Calculated properties

* 4H-SiC in P6_3mc, #186, Be_{Si}-Mg_{Si} complex, 4H polytype, charge 0, spin 1, on the hexagonal site of Si and the hexagonal site of Si, about C1 symmetry, nucleus: Si with 4 C at 1.84 to 1.90 Å, 1.87 Å from the atom with the most spin: HSE06 hybrid DFT (remark: may be spin-contaminated) Voronoi spin population of the atom 0.003 electrons, PAW-sphere s spin population of the atom -0.004 electrons, p-orbital spin population in the atom's PAW sphere -0.003 electrons, d-orbital spin population in the atom's PAW sphere 0.010 electrons
* bixbyite In2O3, Ag_{In} center, charge -1, spin 1/2, on the In site with 6 O at a mean 2.19 Å, about C2 symmetry, nucleus: O with 1 Ag at 2.12 Å and 3 In at 2.15 to 2.20 Å, 2.12 Å from the atom with the most spin, mean of 2 alike: r²SCAN on HSE06 geometries Voronoi spin population of the atom 0.141 electrons